one Re atom on free-standing monolayer 1H-WSe2 with two Se vacancies, one in each face and as close as they can be, at the transition state for passing through
functional: r2SCAN+rVV10
atom-to-midplane distance of the sheet: 0.10 Å
Bader effective charge of Re, positive for electron loss: -0.37 e
Hirshfeld-partitioned spin magnetization on Re: 0.41 μB
total spin moment M_tot: 1 μB
distance of closest approach between Re and W atoms: 2.27 Å
distance of closest approach between Re and Se atoms: 2.82 Å

HfRuP (P-62m), (11-20) top surface, current in that plane and perpendicular to [0001], single crystal with fully diffuse surfaces
functional: PBEsol + a Boltzmann size-effect model
remark: not checked against measurements; its bulk resistivity comes from a calculation that missed its lab check; the lattice has imaginary phonons at 295 K in one or more functionals; the mean free path is too short for Boltzmann transport to be reliable
thin-film resistivity at 295 K and 5 nm thickness: 451 micro-ohm cm
thin-film resistivity at 295 K and 10 nm thickness: 437 micro-ohm cm
thin-film resistivity at 295 K and 20 nm thickness: 430 micro-ohm cm

amorphous oxide with a metal composition of In:Ga:Zn = 3:2:1, O atom (neighbours Ga at 1.93 Å (which has 4 O), In at 2.25 Å (6 O), Zn at 2.25 Å (5 O), In at 2.32 Å (5 O), In at 2.55 Å (6 O); 2.96 Å from the defect) at an O vacancy (charge +1; the missing O was bonded to 1 In, 1 Ga and 1 Zn; nearest metals In at 2.2 Å, Ga at 2.5 Å, Zn at 2.6 Å, Zn at 2.7 Å and In at 3.4 Å)
functional: HSE06 on r2SCAN geometries
remark: a learned potential made the glass; it may ionize in a larger cell; this form is never the stable one in HSE06
s-orbital spin population in the atom's PAW sphere: 0.015 electrons
p spin population ρ_p inside the atom's PAW sphere: 0.019 electrons

SiO2(101) (α-cristobalite, 4.9 single silanols/nm²), band of the C-C stretch of CH bonded to two C and Hf (mixed with the skeletal bend at HfH bonded to five C, N and O; the lower in wavenumber of 2 such; one mode per cell) at the reacting site after the step O-Hf(C5H5)(NMe2)2* → O-HfH(C5H5)(NMe2)* + MeN=CH2 (earlier: HfCp(NMe2)3 binds at O-H and loses NMe2 as HNMe2), cell area 1.6 nm²
functional: rev-vdW-DF2
remark: the product may have lower forms
d_avg of the bonds involved in the stretching mode: 1.422 Å